Computed values

r²SCAN predicts that Cr3GeC (Cmcm) has a density of states within about 0.4 eV of the Fermi level of 0.586 states/eV per atom, a spin polarisation near the Fermi level of 12.86 % and a largest spin moment on one atom of 1.649 μB.
HSE06 gives tetragonal diplatinum silicide a density of states within about 0.4 eV of the Fermi level of 0.207 states/eV per atom.
MS-B86bl predicts that Cd2Zn3S3Se2 (Immm) has a density of states within about 0.4 eV of the Fermi level of 0.189 states/eV per atom.
r²SCAN predicts that titanium at the hafnium position (next to 4 C and 1 N) in Hf8C4N3 (C2/m) (1 out of 16) has a density of states within about 0.4 eV of the Fermi level of 0.237 states/eV per atom.
rev-vdW-DF2 predicts that Sc4ZnPt7 (C2) (far pair) has a density of states within about 0.4 eV of the Fermi level of 0.348 states/eV per atom.
GGA-PBEsol gives AgCuPd4 (P-1) a density of states within about 0.4 eV of the Fermi level of 1.291 states/eV per atom.
optB88-vdW predicts that indium at the tin position (6-fold site) in Sn4Rh6La (P-6m2) (25% In-doped) has a density of states within about 0.4 eV of the Fermi level of 0.568 states/eV per atom.
LDA predicts that palladium at the nickel position (next to 12 Ni) in Al2Cu3Ni3 (P3m1) (16.7% Pd-doped) has a density of states within about 0.4 eV of the Fermi level of 0.821 states/eV per atom, a spin polarisation near the Fermi level of -21.19 %, a net spin moment of the cell of 1.477 μB and a largest spin moment on one atom of 0.531 μB.
GGA-PBEsol predicts that Sc2Pt9Ni (P4/mmm) has a density of states within about 0.4 eV of the Fermi level of 0.990 states/eV per atom.
GGA-PBEsol predicts that Ga2ZnRhSc4 (R-3m) has a density of states within about 0.4 eV of the Fermi level of 0.555 states/eV per atom.
r2SCAN+rVV10 predicts that a neutral Ni-on-P antisite in ScNi2P2 (P-3m1) (30-atom cell) has a density of states within about 0.4 eV of the Fermi level of 0.670 states/eV per atom.
GGA-PBEsol gives the neutral helium interstitial in RhPdSe3 (R-3) (30-atom host supercell) a density of states within about 0.4 eV of the Fermi level of 0.535 states/eV per atom.
HSE12s gives La2IrGe3 (P6/mmm) a density of states within about 0.4 eV of the Fermi level of 0.349 states/eV per atom.
WC predicts that a neutral tantalum-site vacancy in NbTa2O6 (P4_2/mnm) (36-atom host supercell) has a density of states within about 0.4 eV of the Fermi level of 0.278 states/eV per atom.
GGA-PBEsol gives copper(I) hexafluoroantimonate (CuSbF6) (Fm-3m) a density of states within about 0.4 eV of the Fermi level of 0.305 states/eV per atom, a spin polarisation near the Fermi level of -32.98 % and a largest spin moment on one atom of 0.168 μB.
HSE06 predicts that a neutral Mo vacancy (site 3 of 3) in NbWMo6 (P4/mmm) (32-atom cell) has a density of states within about 0.4 eV of the Fermi level of 0.445 states/eV per atom.
r²SCAN gives NiRhY4 (C2/c) a density of states within about 0.4 eV of the Fermi level of 0.985 states/eV per atom.
HSE06 gives the neutral nitrogen interstitial in Zn4PdHf (P6/mmm) (36-atom host supercell) a density of states within about 0.4 eV of the Fermi level of 0.247 states/eV per atom.
r²SCAN gives zinc at the silicon position in Pd5Y2Si2 (P4/mmm) (1 out of 8) a density of states within about 0.4 eV of the Fermi level of 0.354 states/eV per atom.
HISS predicts that Au substituting for Cu in CuO (P42/mmc) (1 in 16) has a density of states within about 0.4 eV of the Fermi level of 0.382 states/eV per atom.
HSE06 gives a neutral Se vacancy in Zr3Ti3CoSe2 (P31m) (27-atom cell) a density of states within about 0.4 eV of the Fermi level of 0.629 states/eV per atom.
r²SCAN predicts that Y6SiTe3S2 (C2/m) has a density of states within about 0.4 eV of the Fermi level of 0.366 states/eV per atom.
GGA-PBEsol gives a neutral tin-site vacancy (site 4 of 4) in Sn9Y2Sr (P4/mmm) (24-atom host supercell) a density of states within about 0.4 eV of the Fermi level of 0.493 states/eV per atom.
BEEF-vdW predicts that indium at the zinc position (site 3 of 3) in Zn5Pd4Sr2 (Fmmm) (1 out of 15) has a density of states within about 0.4 eV of the Fermi level of 0.375 states/eV per atom.
GGA-PBEsol predicts that lead at the aluminum position (next to 1 Al and 11 Cu) in Al3Cu8 (C2/m) (16.7% Pb-doped) has a density of states within about 0.4 eV of the Fermi level of 0.273 states/eV per atom.
HSEsol predicts that Co7Zr4Ge6 (Im-3m) has a density of states within about 0.4 eV of the Fermi level of 0.428 states/eV per atom.
HSEsol gives InRh2La5 (Fmmm) a density of states within about 0.4 eV of the Fermi level of 0.854 states/eV per atom.
r²SCAN predicts that arsenic at the antimony position in Hf3Sb (P1) (1 out of 8) has a density of states within about 0.4 eV of the Fermi level of 0.609 states/eV per atom.
vdW-DF3-opt1 gives a neutral aluminum-site vacancy (4-fold site) in Al2CoTi2 (I4mm) (25-atom host supercell) a density of states within about 0.4 eV of the Fermi level of 0.889 states/eV per atom.
MS0 gives rhenium at the tungsten position (site 5 of 5) in CuIr5MoW5 (Pm) (1 out of 10) a density of states within about 0.4 eV of the Fermi level of 0.554 states/eV per atom.
r2SCAN+SOC gives gallium at the aluminum position (next to 8 Al and 6 Mo) in Al3Mo4 (I4/mmm) (1 out of 15) a density of states within about 0.4 eV of the Fermi level of 0.492 states/eV per atom.
TPSS gives a neutral boron-site vacancy (site 2 of 5) in InB5P3As3 (Cm) (36-atom host supercell) a density of states within about 0.4 eV of the Fermi level of 0.097 states/eV per atom.